Simulation summary

| Compound | Space group | System | Method | Remark | Result |
|---|---|---|---|---|---|
| Si | No. 227 | Mn interstitial at the 90° Shockley partial dislocation, Burgers vector 1/6⟨112⟩, line along ⟨110⟩, glide plane (111), core structure: glide set, with the single-period reconstruction, one defect per 15.4 Å of line | DFT-r2SCAN | - | nearest-neighbor distance of Mn at the dislocation core, charge state +1 2.36 Å; Löwdin charge on Mn at the dislocation core in charge state +1 0.86 e; Hirshfeld magnetic moment of Mn at the dislocation core in charge state +1 3.50 Bohr magnetons; core-centre distance of the minimum-energy site, charge +1 1.0 Å; excess Voronoi volume of its most stable site in the clean dislocation core, for charge state +1 2.0 % |
| Ga1 N1 | No. 186 | substitutional Mn on the Ga site at a pure-edge threading dislocation (b = a), Burgers vector 1/3⟨11-20⟩, line along [0001], glide plane (1-100), core structure: 8 ring, one defect per 10.4 Å of line | DFT-r2SCAN | - | shortest interatomic distance from Mn in the bulk crystal (charge state 0) 1.92 Å; q_Löwdin(Mn), bulk, defect charge 0 1.42 e; m$_{Hirshfeld}$(Mn) in the bulk, q = 0 3.55 Bohr magnetons; V$_{rel}$ in bulk (charge state 0) 1.3 Å3 |
| interstitial metal atom, Mn, in a-SiN:H with hydrogen concentration of 20 at.% | - | charge state q = +2, lowest-energy site per supercell, averaged over supercells | DFT-r2SCAN | this method missed its lab check; the glass is a bond-switching model; the guest binds to a flaw of the glass in some cells | NN distance around Mn 2.06 Å |